We ran r²SCAN + harmonic transition-state theory on interstitial sulfur diffusion in rhodium in Fm-3m, cubic (remark: not checked against measurements; the small cell strains the saddle, raising its energy; most of the impurity would be trapped at vacancies, so a measured diffusivity would be lower) and found that its log10 of the diffusivity in m²/s (100 °C) is -31.0, its log10 of the diffusivity in m²/s (400 °C) is -19.9, its log10 of the diffusivity in m²/s (800 °C) is -14.8, its activation energy of diffusion (Arrhenius slope at 400 °C) is 1.84 eV and its log10 of the diffusion prefactor D0 in m²/s (400 °C) is -6.2. We ran r²SCAN+rVV10 + harmonic transition-state theory on rescaled r²SCAN geometries and vibrations on interstitial nitrogen diffusion in palladium silicide in P-62m, hexagonal (in the slowest direction, within the (001) plane) (remark: not checked against measurements; one saddle of the network is mostly a move of host atoms, with an assumed prefactor) and found that its log10 of the diffusivity in m²/s (100 °C) is -31.1, its log10 of the diffusivity in m²/s (400 °C) is -20.3, its log10 of the diffusivity in m²/s (800 °C) is -15.3, its activation energy of diffusion (Arrhenius slope at 400 °C) is 1.79 eV and its log10 of the diffusion prefactor D0 in m²/s (400 °C) is -6.9. When interstitial carbon diffusion in cobalt monosilicide in P2_13, cubic is calculated with RPBE + harmonic transition-state theory on rescaled r²SCAN geometries and vibrations (remark: not checked against measurements; most of the impurity would be trapped at vacancies, so a measured diffusivity would be lower), the log10 of the diffusivity in m²/s (100 °C) is -13.4, the log10 of the diffusivity in m²/s (400 °C) is -10.5, the log10 of the diffusivity in m²/s (800 °C) is -9.1, the activation energy of diffusion (Arrhenius slope at 400 °C) is 0.49 eV and the log10 of the diffusion prefactor D0 in m²/s (400 °C) is -6.8. We ran r²SCAN + harmonic transition-state theory on interstitial fluorine diffusion in tantalum nitride in P-6m2, hexagonal (in the slowest direction, within the (001) plane) (remark: not checked against measurements; a lower path may have been missed) and found that its log10 of the diffusivity in m²/s (100 °C) is -72.1, its log10 of the diffusivity in m²/s (400 °C) is -42.7, its log10 of the diffusivity in m²/s (800 °C) is -29.0, its activation energy of diffusion (Arrhenius slope at 400 °C) is 4.90 eV and its log10 of the diffusion prefactor D0 in m²/s (400 °C) is -6.0. When H migration by the interstitial mechanism in RuSi in Pm-3m (no tunneling) is calculated with r²SCAN + harmonic transition-state theory (remark: not checked against measurements; rough, as the barrier is comparable to kT; most of the impurity would be trapped at vacancies, so a measured diffusivity would be lower), the log10 of the diffusivity in m²/s (100 °C) is -8.5, the log10 of the diffusivity in m²/s (400 °C) is -7.7, the log10 of the diffusivity in m²/s (800 °C) is -7.4, the activation energy of diffusion (Arrhenius slope at 400 °C) is 0.13 eV and the log10 of the diffusion prefactor D0 in m²/s (400 °C) is -6.7. When P migration by the interstitial mechanism in NiAl in Pm-3m is calculated with r²SCAN+rVV10 + harmonic transition-state theory on rescaled r²SCAN geometries and vibrations (remark: not checked against measurements; most of the impurity would be trapped at vacancies, so a measured diffusivity would be lower), the log10 of the diffusivity in m²/s (100 °C) is -9.4, the log10 of the diffusivity in m²/s (400 °C) is -8.5, the log10 of the diffusivity in m²/s (800 °C) is -8.2, the activation energy of diffusion (Arrhenius slope at 400 °C) is 0.14 eV and the log10 of the diffusion prefactor D0 in m²/s (400 °C) is -7.5. When B migration by the interstitial mechanism in TiAl3 in I4/mmm (in the slowest direction, along [001]) is calculated with PBEsol + harmonic transition-state theory on rescaled r²SCAN geometries and vibrations (remark: not checked against measurements), the log10 of the diffusivity in m²/s (100 °C) is -30.4, the log10 of the diffusivity in m²/s (400 °C) is -19.1, the log10 of the diffusivity in m²/s (800 °C) is -13.9, the activation energy of diffusion (Arrhenius slope at 400 °C) is 1.87 eV and the log10 of the diffusion prefactor D0 in m²/s (400 °C) is -5.1. When interstitial nitrogen diffusion in titanium aluminide in P4/mmm, tetragonal (in the slowest direction, along [001]) is calculated with RPBE + harmonic transition-state theory on rescaled r²SCAN geometries and vibrations (remark: not checked against measurements; run without spin, though r2SCAN would give the crystal moments; reaching this path from the most stable site may cost more), the log10 of the diffusivity in m²/s (100 °C) is -35.3, the log10 of the diffusivity in m²/s (400 °C) is -22.0, the log10 of the diffusivity in m²/s (800 °C) is -15.9, the activation energy of diffusion (Arrhenius slope at 400 °C) is 2.20 eV and the log10 of the diffusion prefactor D0 in m²/s (400 °C) is -5.5. When interstitial oxygen diffusion in aluminum in Fm-3m, cubic is calculated with RPBE + harmonic transition-state theory on rescaled r²SCAN geometries and vibrations (remark: the same calculation in r2SCAN missed its lab check on diffusivities), the log10 of the diffusivity in m²/s (100 °C) is -20.0, the log10 of the diffusivity in m²/s (400 °C) is -13.7, the log10 of the diffusivity in m²/s (800 °C) is -10.8, the activation energy of diffusion (Arrhenius slope at 400 °C) is 1.05 eV and the log10 of the diffusion prefactor D0 in m²/s (400 °C) is -5.9. We ran r²SCAN + harmonic transition-state theory on an added oxygen atom in amorphous Ta50C25N25 (mean over cells, no tunneling) (remark: not checked against measurements; a saddle's energy may be too low, if the glass itself settled; a most stable site has a host atom moved to another place, and a lower one may have been missed; mostly host atoms move at a saddle, so the prefactor is poor; for H in metallic glasses such barriers are mostly above the measured ones; a learned potential made the glass; may be off by several orders of magnitude) and found that its log10 of the diffusivity in m²/s (25 °C) is -48.1, its log10 of the diffusivity in m²/s (100 °C) is -39.8 and its log10 of the diffusivity in m²/s (400 °C) is -25.0. We ran RPBE + harmonic transition-state theory on rescaled r²SCAN geometries and vibrations on interstitial oxygen diffusion in ruthenium aluminide in Pm-3m, cubic (remark: not checked against measurements) and found that its log10 of the diffusivity in m²/s (100 °C) is -24.7, its log10 of the diffusivity in m²/s (400 °C) is -16.5, its log10 of the diffusivity in m²/s (800 °C) is -12.6, its activation energy of diffusion (Arrhenius slope at 400 °C) is 1.37 eV and its log10 of the diffusion prefactor D0 in m²/s (400 °C) is -6.2. We ran r²SCAN+rVV10 + harmonic transition-state theory on rescaled r²SCAN geometries and vibrations on interstitial chlorine diffusion in copper dialuminide in I4/mcm, tetragonal (in the fastest direction, along [001]) (remark: not checked against measurements; most of the impurity would be trapped at vacancies, so a measured diffusivity would be lower) and found that its log10 of the diffusivity in m²/s (100 °C) is -21.6, its log10 of the diffusivity in m²/s (400 °C) is -14.8, its log10 of the diffusivity in m²/s (800 °C) is -11.6, its activation energy of diffusion (Arrhenius slope at 400 °C) is 1.13 eV and its log10 of the diffusion prefactor D0 in m²/s (400 °C) is -6.3. We ran r²SCAN + harmonic transition-state theory on O migration by the interstitial mechanism in IrSi in Pnma (in the slowest direction, along [100]) (remark: not checked against measurements; one hop wasn't confirmed by a DFT saddle, so a barrier may be higher; most of the impurity would be trapped at vacancies, so a measured diffusivity would be lower) and found that its log10 of the diffusivity in m²/s (100 °C) is -20.9, its log10 of the diffusivity in m²/s (400 °C) is -14.4, its log10 of the diffusivity in m²/s (800 °C) is -11.5, its activation energy of diffusion (Arrhenius slope at 400 °C) is 1.07 eV and its log10 of the diffusion prefactor D0 in m²/s (400 °C) is -6.5. When interstitial phosphorus diffusion in copper in Fm-3m, cubic is calculated with r²SCAN + harmonic transition-state theory (remark: not checked against measurements; most of the impurity would be trapped at vacancies, so a measured diffusivity would be lower), the log10 of the diffusivity in m²/s (100 °C) is -15.3, the log10 of the diffusivity in m²/s (400 °C) is -11.6, the log10 of the diffusivity in m²/s (800 °C) is -9.9, the activation energy of diffusion (Arrhenius slope at 400 °C) is 0.61 eV and the log10 of the diffusion prefactor D0 in m²/s (400 °C) is -7.0. We ran PBEsol + harmonic transition-state theory on rescaled r²SCAN geometries and vibrations on interstitial sulfur diffusion in tungsten in Im-3m, cubic (remark: not checked against measurements; the barrier differs much at the rougher settings that chose the path; most of the impurity would be trapped at vacancies, so a measured diffusivity would be lower) and found that its log10 of the diffusivity in m²/s (100 °C) is -10.6, its log10 of the diffusivity in m²/s (400 °C) is -9.0, its log10 of the diffusivity in m²/s (800 °C) is -8.3, its activation energy of diffusion (Arrhenius slope at 400 °C) is 0.26 eV and its log10 of the diffusion prefactor D0 in m²/s (400 °C) is -7.1. When interstitial argon diffusion in titanium nitride in Fm-3m, cubic (at rest Ar takes a site of N and pushes that atom out) is calculated with RPBE + harmonic transition-state theory on rescaled r²SCAN geometries and vibrations (remark: not checked against measurements; the small cell strains the interstitial, raising its energy; the small cell strains the saddle, raising its energy; most of the impurity would be trapped at vacancies, so a measured diffusivity would be lower), the log10 of the diffusivity in m²/s (100 °C) is -29.7, the log10 of the diffusivity in m²/s (400 °C) is -20.0, the log10 of the diffusivity in m²/s (800 °C) is -15.5, the activation energy of diffusion (Arrhenius slope at 400 °C) is 1.61 eV and the log10 of the diffusion prefactor D0 in m²/s (400 °C) is -7.9. When interstitial iodine diffusion in scandium trialuminide in Pm-3m, cubic (at rest I takes a site of Al and pushes that atom out) is calculated with r²SCAN + harmonic transition-state theory (remark: not checked against measurements; the small cell strains the interstitial, raising its energy; the small cell strains the saddle, raising its energy; most of the impurity would be trapped at vacancies, so a measured diffusivity would be lower), the log10 of the diffusivity in m²/s (100 °C) is -25.0, the log10 of the diffusivity in m²/s (400 °C) is -17.0, the log10 of the diffusivity in m²/s (800 °C) is -13.2, the activation energy of diffusion (Arrhenius slope at 400 °C) is 1.34 eV and the log10 of the diffusion prefactor D0 in m²/s (400 °C) is -6.9. We ran PBEsol + harmonic transition-state theory on rescaled r²SCAN geometries and vibrations on interstitial nitrogen diffusion in nickel monosilicide in Pnma, orthorhombic (in the slowest direction, along [010]) (remark: not checked against measurements; one hop wasn't confirmed by a DFT saddle, so a barrier may be higher; reaching this path from the most stable site may cost more) and found that its log10 of the diffusivity in m²/s (100 °C) is -20.1, its log10 of the diffusivity in m²/s (400 °C) is -13.9, its log10 of the diffusivity in m²/s (800 °C) is -11.0, its activation energy of diffusion (Arrhenius slope at 400 °C) is 1.03 eV and its log10 of the diffusion prefactor D0 in m²/s (400 °C) is -6.2. We ran r²SCAN + harmonic transition-state theory on interstitial hydrogen diffusion in diniobium nitride in P-31m, trigonal (no tunneling, in the fastest direction, within the (001) plane) (remark: not checked against measurements; reaching this path from the most stable site may cost more) and found that its log10 of the diffusivity in m²/s (100 °C) is -14.2, its log10 of the diffusivity in m²/s (400 °C) is -10.7, its log10 of the diffusivity in m²/s (800 °C) is -9.1, its activation energy of diffusion (Arrhenius slope at 400 °C) is 0.57 eV and its log10 of the diffusion prefactor D0 in m²/s (400 °C) is -6.4. We ran r²SCAN+rVV10 + harmonic transition-state theory on rescaled r²SCAN geometries and vibrations on interstitial oxygen diffusion in titanium disilicide in Cmcm, orthorhombic (in the fastest direction, along [001]) (remark: not checked against measurements; most of the impurity would be trapped at vacancies, so a measured diffusivity would be lower; reaching this path from the most stable site may cost more) and found that its log10 of the diffusivity in m²/s (100 °C) is -15.8, its log10 of the diffusivity in m²/s (400 °C) is -11.6, its log10 of the diffusivity in m²/s (800 °C) is -9.6, its activation energy of diffusion (Arrhenius slope at 400 °C) is 0.70 eV and its log10 of the diffusion prefactor D0 in m²/s (400 °C) is -6.3.